Calculations on GaIn$_{2}$N$_{2}$Sb in P3m1 with PET-OMAD-S (machine-learned potential) yield a ΔE$_{f}$ of -0.03 eV atom⁻¹.